Calculated properties

We ran r²SCAN + T-matrix and Boltzmann transport on Co at the In position in GaInZnO₄ [R3m, #160] (ordered model, charge q = 0, n_def = 1×10²⁰ cm⁻³) (remark: this method missed its lab check; the real, disordered material conducts heat much less well) and found that its mean phonon-defect scattering rate from the force-constant change alone (0.5 THz) is 0.0048 ns⁻¹, its mean phonon-defect scattering rate from the force-constant change alone (1 THz) is 0.076 ns⁻¹, its mean phonon-defect scattering rate from the force-constant change alone (1.5 THz) is 0.41 ns⁻¹, its mean phonon-defect scattering rate from the force-constant change alone (2 THz) is 1.3 ns⁻¹, its mean phonon-defect scattering rate from the force-constant change alone (3 THz) is 27 ns⁻¹ and its mean phonon-defect scattering rate from the force-constant change alone (4 THz) is 33 ns⁻¹.
When Ti at the Si position in 3C-SiC [F4̄3m, #216] (1 × 10²⁰ neutral defects per cubic centimeter) is calculated with r²SCAN + T-matrix and Boltzmann transport (remark: this method missed its lab check), the mean phonon-defect scattering rate from the force-constant change alone (2 THz) is 0.12 ns⁻¹, the mean phonon-defect scattering rate from the force-constant change alone (3 THz) is 0.63 ns⁻¹, the mean phonon-defect scattering rate from the force-constant change alone (4 THz) is 2.1 ns⁻¹, the mean phonon-defect scattering rate from the force-constant change alone (6 THz) is 15 ns⁻¹, the mean phonon-defect scattering rate from the force-constant change alone (8 THz) is 77 ns⁻¹ and the mean phonon-defect scattering rate from the force-constant change alone (12 THz) is 26 ns⁻¹.
We ran HSE06 (partly with r²SCAN force constants) + T-matrix and Boltzmann transport on Se at the As position in zinc-blende GaAs (q = +1, n_def = 1 × 10²⁰ cm⁻³, no scattering by free carriers) (remark: the same calculation in r2SCAN missed its lab check on dopants that give free carriers; the defect's scattering is probably a little low) and found that its mean phonon-defect scattering rate from the force-constant change alone (0.5 THz) is 0.0023 ns⁻¹, its mean phonon-defect scattering rate from the force-constant change alone (1 THz) is 0.049 ns⁻¹, its mean phonon-defect scattering rate from the force-constant change alone (1.5 THz) is 0.55 ns⁻¹, its mean phonon-defect scattering rate from the force-constant change alone (2 THz) is 4.4 ns⁻¹, its mean phonon-defect scattering rate from the force-constant change alone (3 THz) is 6.5 ns⁻¹ and its mean phonon-defect scattering rate from the force-constant change alone (4 THz) is 4.2 ns⁻¹.
We ran PBEsol (partly with r²SCAN force constants) + T-matrix and Boltzmann transport on C on N's site in wurtzite AlN [P63mc] (neutral, 1 unpaired electron, 1e20 defects/cm³) (remark: the same calculation in r2SCAN missed its lab check; leaves out scattering by the defect's spin or reorientation; from a small supercell, whose images affect the defect strongly; rough, as a distortion around the defect is nearly unstable; the force constants are rough; sensitive to a small gap between the defect's levels) and found that its mean phonon-defect scattering rate from the force-constant change alone (2 THz) is 850 ns⁻¹, its mean phonon-defect scattering rate from the force-constant change alone (3 THz) is 190 ns⁻¹, its mean phonon-defect scattering rate from the force-constant change alone (4 THz) is 120 ns⁻¹, its mean phonon-defect scattering rate from the force-constant change alone (6 THz) is 73 ns⁻¹, its mean phonon-defect scattering rate from the force-constant change alone (8 THz) is 78 ns⁻¹ and its mean phonon-defect scattering rate from the force-constant change alone (12 THz) is 69 ns⁻¹.
We ran PBEsol (partly with r²SCAN force constants) + T-matrix and Boltzmann transport on a substitutional F atom in diamond (C) (defect conc. 1E20/cm3, q = -1, 2 unpaired e⁻, excl. free-carrier scattering) (remark: the same calculation in r2SCAN missed its lab check on dopants that give free carriers; leaves out scattering by the defect's spin or reorientation; from a small supercell, whose images affect the defect strongly) and found that its mean phonon-defect scattering rate from the force-constant change alone (4 THz) is 0.60 ns⁻¹, its mean phonon-defect scattering rate from the force-constant change alone (6 THz) is 4.1 ns⁻¹, its mean phonon-defect scattering rate from the force-constant change alone (8 THz) is 54 ns⁻¹, its mean phonon-defect scattering rate from the force-constant change alone (12 THz) is 130 ns⁻¹, its mean phonon-defect scattering rate from the force-constant change alone (16 THz) is 140 ns⁻¹ and its mean phonon-defect scattering rate from the force-constant change alone (24 THz) is 120 ns⁻¹.
We ran r²SCAN + T-matrix and Boltzmann transport on W at the Al position in α-Al₂O₃ (q = +3, n_def = 1 × 10²⁰ cm⁻³, no scattering by free carriers) (remark: this method missed its lab check on dopants that give free carriers; the defect's scattering is probably a little low) and found that its mean phonon-defect scattering rate from the force-constant change alone (2 THz) is 1.3 ns⁻¹, its mean phonon-defect scattering rate from the force-constant change alone (3 THz) is 7.9 ns⁻¹, its mean phonon-defect scattering rate from the force-constant change alone (4 THz) is 32 ns⁻¹, its mean phonon-defect scattering rate from the force-constant change alone (6 THz) is 230 ns⁻¹, its mean phonon-defect scattering rate from the force-constant change alone (8 THz) is 210 ns⁻¹ and its mean phonon-defect scattering rate from the force-constant change alone (12 THz) is 190 ns⁻¹.
When Ge at the P position in cubic InP [F4̄3m, #216] (q = -1, n_def = 1 × 10²⁰ cm⁻³, no scattering by free carriers) is calculated with PBEsol (partly with r²SCAN force constants) + T-matrix and Boltzmann transport (remark: the same calculation in r2SCAN missed its lab check on dopants that give free carriers; the defect's scattering is probably a little low), the mean phonon-defect scattering rate from the force-constant change alone (0.5 THz) is 0.011 ns⁻¹, the mean phonon-defect scattering rate from the force-constant change alone (1 THz) is 0.30 ns⁻¹, the mean phonon-defect scattering rate from the force-constant change alone (1.5 THz) is 12 ns⁻¹, the mean phonon-defect scattering rate from the force-constant change alone (2 THz) is 32 ns⁻¹ and the mean phonon-defect scattering rate from the force-constant change alone (3 THz) is 1.2 ns⁻¹.
We ran HSE06 (partly with r²SCAN force constants) + T-matrix and Boltzmann transport on C at the Mg position in B1 MgO (off-centre C configuration, q = +2, n_def = 1 × 10^20 cm^-3, phonon–electron scattering omitted) (remark: the same calculation in r2SCAN missed its lab check on dopants that give free carriers; the defect's scattering is probably a little low) and found that its mean phonon-defect scattering rate from the force-constant change alone (2 THz) is 4.4 ns⁻¹, its mean phonon-defect scattering rate from the force-constant change alone (3 THz) is 19 ns⁻¹, its mean phonon-defect scattering rate from the force-constant change alone (4 THz) is 57 ns⁻¹, its mean phonon-defect scattering rate from the force-constant change alone (6 THz) is 220 ns⁻¹, its mean phonon-defect scattering rate from the force-constant change alone (8 THz) is 260 ns⁻¹ and its mean phonon-defect scattering rate from the force-constant change alone (12 THz) is 280 ns⁻¹.